Computed values

a Si dangling bond (backed by three O) with added H near the interface of SiO2 on Si(110), 4.3 Å into the amorphous SiO2 from interface 2
functional: HSE06
remark: one site in one model; a lower structure may be missing; this method missed its lab check
defect passivation energy with chemical potentials set by H2 molecules (Fermi energy at Si midgap, negative if exothermic): -1.70 eV

Al_In with added H near the a-Al2O3/a-In3GaZn2O8 interface, d_int = 6.6 Å (in a-In3GaZn2O8, from interface #1)
functional: r2SCAN
remark: one site in one model; not checked against measurements
energy change on passivation, atoms exchanged with H2 molecules, Fermi level at midgap of amorphous In3GaZn2O8 (negative if exothermic): -1.79 eV

Ge dangling bond (backed by three Si) with added H near the interface of SiO2 on relaxed Si0.75Ge0.25(001), 0.6 Å from interface 2 on the Si0.75Ge0.25 side
functional: r2SCAN
remark: one site in one model; a lower structure may be missing; the same calculation in HSE06 missed its lab check
passivation energy referenced to molecular H2 (negative = exothermic, EF at mid-gap of Si0.75Ge0.25): -0.83 eV

an O vacancy with added H near the interface of amorphous Al2O3 on amorphous InGaZnO4, 1.2 Å into the amorphous Al2O3 from interface 1
functional: HSE06
remark: one site in one model; includes a wider rearrangement of the stack; a lower structure may be missing; the passivant doesn't stay bonded at the defect; not checked against measurements
energy change on passivation, atoms exchanged with H2 molecules, Fermi level at midgap of amorphous InGaZnO4 (negative if exothermic): -2.15 eV

N on C's site with added H near the interface of SiO2 on 4H-SiC(11-20), 2.4 Å into the 4H-SiC from interface 1
functional: r2SCAN
remark: one site in one model; the passivant doesn't stay bonded at the defect; not checked against measurements
ΔE_pass (molecular H2 reference, EF at 4H-SiC midgap, negative if exothermic): -0.71 eV

O vacancy decorated with 2 H atoms near the amorphous Al2O3/amorphous InGa3Zn2O8 interface, d_int = 0.8 Å (in a-InGa3Zn2O8, from interface #2)
functional: HSE06
remark: one site in one model; a lower structure may be missing; the passivant doesn't stay bonded at the defect; not checked against measurements
energy change on passivation, atoms exchanged with H2 molecules, Fermi level at midgap of amorphous InGa3Zn2O8 (negative if exothermic): -3.51 eV

substitutional Sn on the Ga site plus added H near the a-SiO2/a-InGaZnO4 heterointerface (interface model 2), d_int = 3.9 Å (in a-InGaZnO4, from interface #1)
functional: HISS
remark: one site in one model; not checked against measurements
energy change on passivation, atoms exchanged with H2 molecules, Fermi level at midgap of amorphous InGaZnO4 (negative if exothermic): -1.92 eV

Hf_Ga with added H near the a-HfO2/a-InGa3Zn2O8 interface, d_int = 2.8 Å (in a-InGa3Zn2O8, from interface #1)
functional: HSE06
remark: one site in one model; includes a wider rearrangement of the stack; not checked against measurements
energy change on passivation, atoms exchanged with H2 molecules, Fermi level at midgap of amorphous InGa3Zn2O8 (negative if exothermic): -2.18 eV

N on O's site with added H near the interface of amorphous Al2O3 on amorphous InGaZn4O7, 6.4 Å into the amorphous InGaZn4O7 from interface 1
functional: HISS
remark: one site in one model; includes a wider rearrangement of the stack; its depth differs with its charge; not checked against measurements
energy change on passivation, atoms exchanged with H2 molecules, Fermi level at midgap of amorphous InGaZn4O7 (negative if exothermic): -1.81 eV

complex of added H and an O dangling bond (two Hf nearest neighbors) in the vicinity of the a-HfO2/single-layer WSe2 interface, d_int = 1.2 Å (in a-HfO2, from interface #2)
functional: HSE06+D3(BJ)
remark: one site in one model; a lower structure may be missing; not checked against measurements
passivation reaction energy (negative if exothermic) exchanging atoms with H2 molecules (Fermi level at mid-gap of monolayer WSe2): -1.46 eV

Hf_In with added H near the a-HfO2/a-In2O3 interface, d_int = 3.0 Å (in a-In2O3, from interface #1)
functional: r2SCAN
remark: one site in one model; not checked against measurements
energy change on passivation, atoms exchanged with H2 molecules, Fermi level at midgap of amorphous In2O3 (negative if exothermic): -1.91 eV